Formula	Symmetry	Case	Method	Remark	Result
Mn4FePtNi4	-	slab model of the (110) surface, about 9 Å thick (on the ordered crystal's own axes), with Co for the outermost Mn	r²SCAN	-	DOS within ~0.2 eV of E_F 0.408 states/eV per atom; near-E_F spin polarization -33.68 %; largest single-site spin moment (m_max) 3.984 Bohr magnetons
Li2Mg2BiAs	P-4m2	-	PBEsol+D3	-	calculated E_g 0.53 eV
tetragonal V6MoFe	P4/mmm, tetragonal	point defect Fe_V[0] (site 2 of 3), 32-atom cell	r²SCAN	-	DOS within ~0.4 eV of E_F 0.922 states/eV per atom
monoclinic ordered Zr0.6Ti0.4S2	C2/m, monoclinic	ultrathin sheet, 1 layer	MACE-MPA-0+D3(BJ) (machine-learned potential)	doubtful	energy of cleavage 0.42 J/m²
orthorhombic Ti3Ta3Ge4	Amm2, orthorhombic	-	AM05	-	calculated E_g 0.00 eV
YAgS2	C2/m	(001) surface, 12.2 Å film	PBEsol	-	surface energy γ 1.04 J/m²
trigonal MgLaCuP2	P3m1, trigonal	-	PBEsol	-	lowest optical-branch frequency at the BZ center (negative for an imaginary mode) 101.9 cm-1
Ba2Pt3AuGa4	P-4m2	neutral Au interstitial, 30-atom cell, from the pure elements	optB86b-vdW	doubtful: it includes the strain energy of another functional's geometry	defect formation energy 1.06 eV
tetragonal Tl2ZnSiTe4	I-42m, tetragonal	-	DD-r²SCANH	-	calculated widest DOS gap near the Fermi level E_F 1.262 eV; calculated E_gap (HOMO-LUMO) 1.262 eV
L12 Pt3Sn (311)	Pm-3m, cubic	3.6 Å film	HSE06	-	calculated E_g 0.00 eV
LaSc3Zn4	P4/mmm	neutral La interstitial, 32-atom cell	r²SCAN	-	displacement d_max of the most displaced host atom 1.321 Å
rhombohedral MoCu5	R-3c, rhombohedral	point defect V_Cu[0] (next to 9 Cu and 3 Mo), 36-atom cell	HISS	-	DOS within ~0.4 eV of E_F 0.472 states/eV per atom
triclinic In6Al2P5As3	P1, triclinic	-	sX-LDA	-	calculated widest DOS gap near the Fermi level E_F 0.990 eV; calculated E_gap (HOMO-LUMO) 0.990 eV
tetragonal Sr2RuCoSi2	P-4m2, tetragonal	-	HSE06	-	DOS within ~0.4 eV of E_F 0.430 states/eV per atom
rhombohedral Mg3Zr2	R-3m, rhombohedral	-	PBEsol	-	heat of formation 0.03 eV per atom
β-Mn-type Mo3Al2C	-	point defect Pt_Al, 6.25% Pt	BEEF-vdW	doubtful: the cells may differ in a second way, such as a distortion that only some of them made, so their differences needn't come from the stated change	DOS within ~0.4 eV of E_F 0.646 states/eV per atom
orthorhombic Ti5Nb (110)	Amm2, orthorhombic	7.8 Å film	PBEsol	-	work function Φ 3.68 eV
tetragonal RuIrO4	I4_1md, tetragonal	-	MS-B86bl	doubtful: it includes the strain energy of another functional's geometry	heat of formation -0.72 eV per atom
monoclinic LaBiO2Se	P2_1/m, monoclinic	-	r²SCAN	doubtful	hole conductivity effective mass (directional harmonic mean) 1.009 mₑ
SrMg2AuGa	I4mm	(100) surface, 8.9 Å film	LDA	-	DOS within ~0.2 eV of E_F 0.694 states/eV per atom
trigonal ordered Sn0.3125Ge0.625Si0.0625	P3m1, trigonal	point defect Li_i[0], 48-atom cell	PBEsol	-	displacement d_max of the most displaced host atom 0.600 Å
Ba3Ga2	-	slab model of the (110) surface, about 12 Å thick, with Sr for the outermost Ba	r²SCAN	-	DOS within ~0.2 eV of E_F 0.766 states/eV per atom
TaCo2Ni	-	slab model of the (0001) surface, about 12 Å thick (on the ordered crystal's own axes)	HSE06	-	DOS within ~0.2 eV of E_F 0.227 states/eV per atom; near-E_F spin polarization 6.20 %; largest single-site spin moment (m_max) 1.482 Bohr magnetons
orthorhombic Pd8InGa2	Immm, orthorhombic	-	r²SCAN+rVV10	-	DOS within ~0.4 eV of E_F 0.372 states/eV per atom